Compound, Symmetry, Method, Result, lab value
monoclinic Ag3PS4 (silver tetrathiophosphate), "C2, #5", r²SCAN+rVV10, crystal density 4.82 g/cm³; crystal binding energy relative to isolated atoms 3.41 eV per atom, -
orthorhombic Co2NbCe2, "Immm, #71", revTPSS, crystal density 8.71 g/cm³; D(E_F) 1.95 per eV per atom, -
orthorhombic Be2ZnSe3, "Imm2, #44", r²SCAN+rVV10, crystal density 4.74 g/cm³; energy above the lowest-energy combination of other phases 13 meV/atom; crystal binding energy relative to isolated atoms 3.82 eV per atom, -
Ti2Ta2O9, Pmmn, r2SCAN meta-GGA, crystal density 5.40 g/cm³; energy above the lowest-energy combination of other phases 36 meV/atom; crystal binding energy relative to isolated atoms 7.07 eV per atom, -
monoclinic TaHg2BiF6, "C2/m, #12", r²SCAN+rVV10, crystal density 7.81 g/cm³; energy above the lowest-energy combination of other phases 111 meV/atom; crystal binding energy relative to isolated atoms 4.11 eV per atom; D(E_F) 0.09 per eV per atom, -
cubic Cs2ScReC6N6, "Fm-3m, #225", r²SCAN+rVV10, crystal density 3.51 g/cm³; energy above the lowest-energy combination of other phases -18 meV/atom; crystal binding energy relative to isolated atoms 6.08 eV per atom, -
monoclinic VCuO2, "C2/m, #12", r²SCAN+U, crystal density 5.36 g/cm³; energy above the lowest-energy combination of other phases 36 meV/atom, -
rhombohedral TiBiSe2, "R-3m, #166", r²SCAN+rVV10, crystal density 7.10 g/cm³; energy above the lowest-energy combination of other phases 66 meV/atom; crystal binding energy relative to isolated atoms 4.13 eV per atom; D(E_F) 0.53 per eV per atom, -
orthorhombic MnMgB4, "Pbam, #55", r2SCAN meta-GGA, crystal density 3.90 g/cm³; energy above the lowest-energy combination of other phases -5 meV/atom; crystal binding energy relative to isolated atoms 5.25 eV per atom; D(E_F) 0.11 per eV per atom, -
tetragonal V2H (divanadium hydride), "P42/mnm, #136", r2SCAN meta-GGA, crystal density 5.93 g/cm³; energy above the lowest-energy combination of other phases 66 meV/atom; crystal binding energy relative to isolated atoms 4.02 eV per atom; D(E_F) 0.63 per eV per atom, -
alpha-lithia, -, r2SCAN meta-GGA, crystal density 2.08 g/cm³; energy above the lowest-energy combination of other phases -734 meV/atom; crystal binding energy relative to isolated atoms 3.98 eV per atom, "density = 2.013 g/cm³ (CaF2 type), cohesive energy = 279 kcal/mol (298 K)"
inverse perovskite InTi3N, -, r2SCAN meta-GGA, crystal density 6.13 g/cm³; energy above the lowest-energy combination of other phases 28 meV/atom; crystal binding energy relative to isolated atoms 5.22 eV per atom; D(E_F) 0.43 per eV per atom, "density = 6.15 g/cm³ (cubic, X-ray density)"
cubic V3Cd3Na4O12Cl, "P-43n, #218", r2SCAN meta-GGA, crystal density 3.13 g/cm³; energy above the lowest-energy combination of other phases 73 meV/atom; crystal binding energy relative to isolated atoms 4.59 eV per atom, -
Ba4Pt3Ge12Si4P4, P-43n, r²SCAN+rVV10, crystal density 6.32 g/cm³; energy above the lowest-energy combination of other phases 130 meV/atom; crystal binding energy relative to isolated atoms 4.50 eV per atom, -
trigonal CdMg11O12, "P-3m1, #164", HSE06 hybrid DFT, crystal density 4.13 g/cm³; energy above the lowest-energy combination of other phases 19 meV/atom, -
ErNi6Si4, P-6m2, r2SCAN meta-GGA, crystal density 7.73 g/cm³; energy above the lowest-energy combination of other phases -2 meV/atom; D(E_F) 0.49 per eV per atom, -
rhombohedral Sn2K2O3, -, r²SCAN+rVV10, crystal density 4.16 g/cm³; energy above the lowest-energy combination of other phases 8 meV/atom; crystal binding energy relative to isolated atoms 4.10 eV per atom, density = 3.98 g/cm³ (rhombohedral)
Cs2TiMo3O12, P1, r2SCAN meta-GGA, crystal density 3.48 g/cm³; energy above the lowest-energy combination of other phases 31 meV/atom; crystal binding energy relative to isolated atoms 5.54 eV per atom, -
rhombohedral Th2Al3La2Si3O5, "R-3m, #166", r2SCAN meta-GGA, crystal density 6.01 g/cm³; energy above the lowest-energy combination of other phases 64 meV/atom; crystal binding energy relative to isolated atoms 6.20 eV per atom; D(E_F) 0.13 per eV per atom, -
ZrSiSe, P4/nmm, rev-vdW-DF2, crystal density 5.94 g/cm³; energy above the lowest-energy combination of other phases -116 meV/atom; D(E_F) 0.12 per eV per atom, "density = 5.98 g/cm³ (tetragonal, X-ray density)"
tetragonal BeSb2, "P41212, #92", r2SCAN meta-GGA, crystal density 5.24 g/cm³; energy above the lowest-energy combination of other phases 21 meV/atom; crystal binding energy relative to isolated atoms 2.95 eV per atom, -
tetragonal In3Cs2, "I4/mmm, #139", r2SCAN meta-GGA, crystal density 4.98 g/cm³; energy above the lowest-energy combination of other phases -16 meV/atom; crystal binding energy relative to isolated atoms 2.02 eV per atom; D(E_F) 0.03 per eV per atom, -
hexagonal Pt5Ca, "P6/mmm, #191", r2SCAN meta-GGA, crystal density 15.50 g/cm³; energy above the lowest-energy combination of other phases -27 meV/atom; crystal binding energy relative to isolated atoms 5.67 eV per atom; D(E_F) 0.52 per eV per atom, -
orthorhombic InTmSrO4, "Pmc21, #26", r2SCAN meta-GGA, crystal density 7.56 g/cm³; energy above the lowest-energy combination of other phases 14 meV/atom, -
rhombohedral BaSn2O6H6, "R-3, #148", r2SCAN meta-GGA, crystal density 3.78 g/cm³; energy above the lowest-energy combination of other phases 91 meV/atom; crystal binding energy relative to isolated atoms 4.03 eV per atom, -
trigonal Rh3Bi3O11, "P-3m1, #164", r2SCAN meta-GGA, crystal density 8.92 g/cm³; energy above the lowest-energy combination of other phases 102 meV/atom; crystal binding energy relative to isolated atoms 4.21 eV per atom; D(E_F) 0.49 per eV per atom, -
SrO2, C2/c, rev-vdW-DF2, crystal density 4.51 g/cm³; energy above the lowest-energy combination of other phases -119 meV/atom, "SrO2 (tetragonal, I4/mmm): density = 4.7 g/cm³"
half-Heusler copper manganese antimonide, -, r2SCAN meta-GGA, crystal density 7.08 g/cm³; energy above the lowest-energy combination of other phases 28 meV/atom; crystal binding energy relative to isolated atoms 3.35 eV per atom; D(E_F) 0.09 per eV per atom, -
tetragonal GaAuTe2, "I-42d, #122", r²SCAN+rVV10, crystal density 7.32 g/cm³; energy above the lowest-energy combination of other phases 36 meV/atom; crystal binding energy relative to isolated atoms 3.19 eV per atom, -
cubic Ti6ScMgN8, "Fm-3m, #225", r2SCAN meta-GGA, crystal density 5.02 g/cm³; energy above the lowest-energy combination of other phases 29 meV/atom; crystal binding energy relative to isolated atoms 6.37 eV per atom; D(E_F) 0.30 per eV per atom, -
cubic CoMn, "Pm-3m, #221", r2SCAN meta-GGA, crystal density 8.25 g/cm³; energy above the lowest-energy combination of other phases 71 meV/atom; crystal binding energy relative to isolated atoms 4.10 eV per atom; D(E_F) 0.74 per eV per atom, -
tetragonal ordered LiMg0.5Hg0.375Zn0.125P, "P-4m2, #115", r2SCAN meta-GGA, crystal density 4.11 g/cm³; energy above the lowest-energy combination of other phases 32 meV/atom; crystal binding energy relative to isolated atoms 2.71 eV per atom, -